Simulation summary

[PBEsol] InB3As2Sb2 (P-4m2): enthalpy of formation = 0.29 eV per atom
[LDA] Ga2Rh3Mo (P4/mmm) (remark: doubtful: it includes the strain energy of another functional's geometry): enthalpy of formation = -0.52 eV per atom
[SevenNet-0 (machine-learned potential)] Pt3AlTa (Cmcm): enthalpy of formation = -0.81 eV per atom
[LDA] MgAg2GeTe4 (I-4): enthalpy of formation = -0.11 eV per atom
[optB88-vdW] Fe2CuAgO4 (P-6m2) (remark: doubtful: it includes the strain energy of another functional's geometry): enthalpy of formation = -1.13 eV per atom
[HSE06] Pt2TiMg (P4/mmm) (remark: doubtful: it includes the strain energy of another functional's geometry): enthalpy of formation = -1.03 eV per atom
[r2SCAN] Zn3Pt3Mg2 (Amm2): enthalpy of formation = -0.67 eV per atom
[optB88-vdW] Zr2Zn (I4/mmm): enthalpy of formation = -0.18 eV per atom
[PBEsol] PtSnO4 (P2/m): enthalpy of formation = -1.16 eV per atom
[r2SCAN] Au3GaBi2 (I4/mmm): enthalpy of formation = 0.02 eV per atom
[PET-OMat-S (machine-learned potential)] FeLa3Sb (P4mm): enthalpy of formation = -0.48 eV per atom
[HSE06] ZnHf2Mg (P4mm): enthalpy of formation = -0.09 eV per atom
[optPBE-vdW] InAu5 (P-6m2): enthalpy of formation = 0.02 eV per atom
[vdW-DF3-opt1] ZnRu2W (P4/mmm): enthalpy of formation = -0.08 eV per atom
[SevenNet-l3i5 (machine-learned potential)] YRhInAl4 (P4/mmm): enthalpy of formation = -0.60 eV per atom
[r2SCAN] In2MoSbO8 (Cmmm) (remark: not the ground state): enthalpy of formation = -1.84 eV per atom